Calculated properties

DFT (PBEsol) run on clean Si(001)-2×1, band of the Ge-H stretch of GeH bonded to three Si (one mode per cell) at the reacting site after the step PH3(g) → PH2* + H* (at the two atoms of one dimer (bare Si and bare Ge)), 2.4 nm² cell (remark: not checked against measurements; the product may have lower forms; rough, from few k-points) finished: IR intensity per cell summed over both in-plane directions = 48 km/mol
r²SCAN+rVV10 run on Q³ α-cristobalite SiO2(101) surface (4.9 SiOH nm⁻²), band of the O-H stretch of OH bonded to Si (3 modes per cell) at the reacting site after the step Hf-O-H* + ZrCl4 → Hf-O-ZrCl3* + HCl (earlier: HfCl4 binds at O-H and loses Cl as HCl, then H2O replaces the grafted group's Cl with OH, releasing HCl (three times)), A_cell = 1.6 nm² (remark: not checked against measurements; the product may have lower forms) finished: surface-normal component of the infrared intensity per cell = 30 km/mol